rev-vdW-DF2 run on alpha-cristobalite SiO2 (101) surface carrying 4.9 × 10¹⁴ single silanols/cm², band of the Si-O stretch of OH bonded to Si (mixed with the bend of OH bonded to Si; motion of the slab's own bonds; 5 modes per cell) at the reacting site before the step O-H* + Si(nPr)Cl3 → O-SiCl3* + C3H8, 1.6 nm² surface cell finished: mean length of the stretching bonds = 1.644 Å